We ran PET-OMAD-S (machine-learned potential) on rock salt calcia (+2.4% strain along the [110] axis, no transverse cell relaxation) and found that its energy difference ΔE with respect to the unstrained lattice is 4.945 meV/atom and its σ (uniaxial, tension positive) is 4.832 GPa.

When Rb6OSe2 in P-3m1, trigonal is calculated with DFT (LDA) (remark: doubtful: it includes the strain energy of another functional's geometry), the formation enthalpy is -1.11 eV/atom.

We ran PET-OMat-S (machine-learned potential) on PbRb2Te2 in Ibam, orthorhombic and found that its lowest zone-centre optic mode frequency (negative when imaginary) is 23.79 cm⁻¹.

When CuBaF6 in R-3m, rhombohedral is calculated with SevenNet-0 (machine-learned potential) (remark: without LO-TO splitting), the highest Γ-point phonon frequency is 453 cm⁻¹.

We ran DFT (r2SCAN) on Al2In2Li4Se3S5 in P1, triclinic ((100)-plane biaxial strain: +1%, cell clamped out of plane) (remark: doubtful) and found that its direction-averaged hole mass m_h (harmonic mean) is 0.705 m_0.

When GaBN2 in Aem2, orthorhombic (P = 1 GPa) is calculated with rev-vdW-DF2 (remark: doubtful), the direction-averaged hole mass m_h (harmonic mean) is 1.178 m_0.

When ReSTe in P63mc is calculated with r2SCAN+D3(BJ), the DOS within ~0.2 eV of E_F is 0.764 states/eV per atom, the Voigt–Reuss–Hill shear modulus is 26.75 GPa, the polycrystalline Young's modulus (Hill) is 67.89 GPa, the C11 is 117.0 GPa, the C12 is 25.95 GPa and the C13 is 29.34 GPa.

When Zn5MgS6 in C222, orthorhombic is calculated with DFT (PBEsol), the onset of the high-absorption region (α ≥ 10/μm) is 3.696 eV, the reflectance at 589 nm is 20.94 %, the refractive index at 589 nm is 2.687, the extinction coefficient at 589 nm is 0.002, the refractive index at 193 nm is 2.246 and the extinction coefficient at 193 nm is 2.172.

We ran MACE-MPA-0 (machine-learned potential) on Nb2Ru2C3 in C2/m, monoclinic and found that its Voigt–Reuss–Hill shear modulus is 104.3 GPa, its polycrystalline Young's modulus (Hill) is 269.2 GPa, its isotropic Poisson ratio (VRH) is 0.291, its longitudinal wave velocity of the polycrystalline aggregate is 6.442 km/s, its v_t (polycrystal) is 3.499 km/s and its Debye temperature from elastic constants is 510.4 K.

When MoNb2Se4Te2 in P-6m2, hexagonal is calculated with rev-vdW-DF2, the formation enthalpy is -0.66 eV/atom.

We ran DFT (PBEsol) on AlCr2ScO6 in R3, rhombohedral (uniaxial strain ε = +0.8% along [0001]) and found that its magnetization M is 0.60 Bohr magnetons per atom.

We ran DFT (r2SCAN) on Ti2MnIr2CoAl2 in P-4m2 (remark: doubtful) and found that its magnetization M is 0.00 Bohr magnetons per atom.